Compound & Case & Theory & Remark & Overall reaction energy per atom removed [eV] \\
\hline
α-AlF$_3$(01-12) decorated with a single added AlF$_3$ unit & reaction Al* + 3 F* + 2 CH3SH(g) → AlF(SCH3)2(g) + 2 HF(g) at the added Al atom (originally bonded to 5 F), surface area of 1.92 nm² per cell & ωB97M-V//r²SCAN+rVV10 & r2SCAN+rVV10 missed its lab check on which materials etch & 4.83 \\
fluorinated α-Al$_2$O$_3$ (0001) surface with an F coverage of 15.3 nm⁻² & reaction Al* + 3 F* + 3 SiI4(g) → Al vacancy + AlI3(g) + 3 SiFI3(g) at a top Al atom (originally bonded to 3 O and 3 F), surface area of 1.37 nm² per cell & r²SCAN+rVV10 & this method missed its lab check on which materials etch & 4.10 \\